DFT results

[PBEsol] PbGa₂CaO₆ (#148), at a pressure of 3 GPa (remark: doubtful): directionally averaged hole effective mass (harmonic mean) = 2.300 m_0
[PBE] tetragonal strontium zirconium oxide (#140), -1% axial strain in the [110] direction (remark: doubtful): directionally averaged hole effective mass (harmonic mean) = 2.414 m_0
[GLLB-SC] CdCaF₄ (#166) (remark: doubtful): directionally averaged hole effective mass (harmonic mean) = 3.200 m_0
[LDA] rock salt rubidium bromide, at a pressure of 2 GPa: directionally averaged hole effective mass (harmonic mean) = 1.113 m_0
[PBE+D3] Ba₂CsPI₂ (#187), under +2.25% shear between [0001] and [112̄0] (remark: doubtful): directionally averaged hole effective mass (harmonic mean) = 5.550 m_0
[PBEsol] rutile TiO2 (P42/mnm): directionally averaged hole effective mass (harmonic mean) = 2.925 m_0 [experimental value: TiO2 (anatase, I41/amd): hole mass 0.8 m_e (298 K)]
[r2SCAN] Zr₂BiNaO₆ (#146): directionally averaged hole effective mass (harmonic mean) = 3.543 m_0
[LDA (VWN)] NaLiClBr (R3m), -2.25% uniaxial strain along [0001] (remark: doubtful): directionally averaged hole effective mass (harmonic mean) = 1.020 m_0
[r2SCAN] VTaO₅ (#11), under biaxial strain of -3% in the (010) plane: directionally averaged hole effective mass (harmonic mean) = 2.111 m_0, energy relative to the unstrained structure = 24.42 meV per atom, ⟨σ_∥⟩ (tension positive) = -10.95 GPa
[PBE+D3(BJ)] ZnCdS₂ (#156): directionally averaged hole effective mass (harmonic mean) = 0.470 m_0
[rVV10] WMoO6 (Pm), +3% biaxial strain in the (001) plane, other dimensions held (remark: doubtful): directionally averaged hole effective mass (harmonic mean) = 1.942 m_0, energy relative to the unstrained structure = 19.92 meV per atom
[PBEsol] GaAl₂InSc₄N₈ (#10), under uniaxial strain of +2% in the [010] direction, other dimensions fixed: directionally averaged hole effective mass (harmonic mean) = 0.283 m_0, energy relative to the unstrained structure = 5.464 meV per atom, σ (uniaxial, tension positive) = 8.181 GPa
[PBE] GaInSTe (#6), under biaxial strain of +1.6% in the (001) plane (remark: doubtful): directionally averaged hole effective mass (harmonic mean) = 1.134 m_0
[WC] NbBiSn₂O₆ (#38) (remark: doubtful): directionally averaged hole effective mass (harmonic mean) = 0.789 m_0
[rev-vdW-DF2] GeTiO3 (R-3): directionally averaged hole effective mass (harmonic mean) = 0.625 m_0
[GLLB-SC] AlGaO₃ (#4), -0.75% axial strain in the [100] direction (remark: doubtful): directionally averaged hole effective mass (harmonic mean) = 4.638 m_0